When the reaction Si-H + NH3 → Si-NH2 + H2 of one molecule with one Si-H bond in hydrogenated amorphous silicon carbonitride (SiCN:H) with 39% H (modelled as Si36N22C28H54) (at one 1.5 Å bond picked for a low transition state, with the attacked Si bonded to 2 H, 1 N and 1 C, and the leaving H to 1 Si) is calculated with PBE0-D3(BJ) on r2SCAN+rVV10 geometries (remark: not checked against measurements; the glass is a bond-switching model), the initial-state energy (molecule next to the bond) referenced to the free gas and the bare glass is -0.38 eV.

We ran PBE0-D3(BJ) on r2SCAN+rVV10 geometries on the reaction Si-C + H2O → Si-OH + H-C of one molecule with one Si-C bond in amorphous SiOCN with 11 at.% H (Si40O40N18C10H14 model) (at one 1.86 Å bond picked as typical, with the attacked Si bonded to 2 O, 1 N and 1 C, and the leaving C to 2 H and 2 Si at angles of 109°, 110° and 112° to the bond) (remark: not checked against measurements; the glass is a bond-switching model) and found that its initial-state energy (molecule next to the bond) referenced to the free gas and the bare glass is -0.74 eV.

We ran rev-vdW-DF2 on r2SCAN+rVV10 geometries on the reaction Si-O + NH3 → Si-NH2 + H-O of one molecule with one Si-O bond in amorphous silicon oxycarbide with 9% C and no H (modelled as Si42C10O64) (at one 1.66 Å bond picked as typical, with the attacked Si bonded to 3 O and 1 C, and the leaving O to 2 Si at an angle of 129° to the bond) (remark: not checked against measurements; the glass is a bond-switching model; other bonds change too) and found that its initial-state energy (molecule next to the bond) referenced to the free gas and the bare glass is -0.65 eV.

When the reaction Si-N + H2S → Si-SH + H-N of one molecule with one Si-N bond in Si44N62H26 model of a-SiN:H with 20% hydrogen content (at one 1.79 Å bond picked for a low transition state, for a low product and as typical, with the attacked Si bonded to 1 H and 3 N, and the leaving N to 1 H and 2 Si at angles of 109° and 136° to the bond) is calculated with rev-vdW-DF2 on r2SCAN+rVV10 geometries (remark: not checked against measurements; the glass is a bond-switching model; includes a lasting rearrangement of the glass), the initial-state energy (molecule next to the bond) referenced to the free gas and the bare glass is 0.04 eV.

When the reaction P-O + HF → P-F + H-O of one molecule with one P-O bond in borophosphosilicate glass (BPSG) with 3 B and 2 P atoms per 14 Si atoms (Si28B6P4O75 cell) (at one 1.56 Å bond picked as typical, with the attacked P bonded to 4 O, and the leaving O to 1 P and 1 Si at an angle of 134° to the bond) is calculated with rev-vdW-DF2 on r2SCAN+rVV10 geometries (remark: not checked against measurements; the glass is a bond-switching model), the initial-state energy (molecule next to the bond) referenced to the free gas and the bare glass is -0.45 eV.

When the reaction Si-O + H2O → Si-OH + H-O of one molecule with one Si-O bond in bond-switch-generated a-SiO2 of normal density (at one 1.62 Å bond picked for a low transition state, with the attacked Si bonded to 4 O, and the leaving O to 2 Si at an angle of 122° to the bond) is calculated with r2SCAN on r2SCAN+rVV10 geometries (remark: not checked against measurements; the glass is a bond-switching model), the initial-state energy (molecule next to the bond) referenced to the free gas and the bare glass is -0.41 eV.

We ran r2SCAN+rVV10 on the reaction B-O + H2O → B-OH + H-O of one molecule with one B-O bond in borosilicate glass with four B to 15 Si (modelled as Si30B8O72) (at one 1.36 Å bond picked for a low transition state, with the attacked B bonded to 3 O, and the leaving O to 1 B and 1 Si at an angle of 141° to the bond) (remark: not checked against measurements; the glass is a bond-switching model) and found that its initial-state energy (molecule next to the bond) referenced to the free gas and the bare glass is -0.58 eV.

We ran rev-vdW-DF2 on r2SCAN+rVV10 geometries on the reaction Si-O + HF → Si-F + H-O of one molecule with one Si-O bond in F-doped silicon oxide (SiOF) with 7 at.% F (amorphous Si36F8O68 model) (at one 1.62 Å bond picked as typical, with the attacked Si bonded to 4 O, and the leaving O to 2 Si at an angle of 150° to the bond) (remark: not checked against measurements; the glass is a bond-switching model) and found that its initial-state energy (molecule next to the bond) referenced to the free gas and the bare glass is -0.22 eV.

We ran r2SCAN on r2SCAN+rVV10 geometries on the reaction Si-C + NH3 → Si-NH2 + H-C of one molecule with one Si-C bond in amorphous SiBCN with 8 at.% H (Si28B24N54C8H10 model) (at one 1.77 Å bond picked for a low transition state and for a low product, with the attacked Si bonded to 2 N and 1 C, and the leaving C to 1 B and 2 Si at angles of 110° and 117° to the bond) (remark: not checked against measurements; the glass is a bond-switching model; this glass's gap and easiest reactions may be those of defects) and found that its initial-state energy (molecule next to the bond) referenced to the free gas and the bare glass is -1.61 eV.

We ran rev-vdW-DF2 on r2SCAN+rVV10 geometries on the reaction P=O + HF → P(F)-OH of one molecule with one P=O bond in phosphosilicate glass with one P to eight Si (modelled as Si32P4O74) (at one 1.45 Å bond picked for a low product, with the attacked P bonded to 4 O, and the double bond's O to 1 P) (remark: not checked against measurements; the glass is a bond-switching model) and found that its initial-state energy (molecule next to the bond) referenced to the free gas and the bare glass is -0.55 eV.

We ran rev-vdW-DF2 on r2SCAN+rVV10 geometries on the reaction Si-H + H2O → Si-OH + H2 of one molecule with one Si-H bond in a-Si:H with 10 at.% H (H12Si108 model) (at one 1.5 Å bond picked for a low product, with the attacked Si bonded to 1 H and 3 Si, and the leaving H to 1 Si) (remark: not checked against measurements; a learned potential made the glass; some cells of the glass have a lower form) and found that its initial-state energy (molecule next to the bond) referenced to the free gas and the bare glass is -0.13 eV.

When the reaction Ta-O + NH3 → Ta-NH2 + H-O of one molecule with one Ta-O bond in amorphous Ta2O5 network (at one 2.04 Å bond picked for a low transition state, with the attacked Ta bonded to 6 O, and the leaving O to 2 Ta at an angle of 159° to the bond) is calculated with r2SCAN+rVV10 (remark: not checked against measurements; a learned potential made the glass; other bonds change too; the search is unsure in glasses with a metal; includes a lasting rearrangement of the glass), the initial-state energy (molecule next to the bond) referenced to the free gas and the bare glass is -0.79 eV.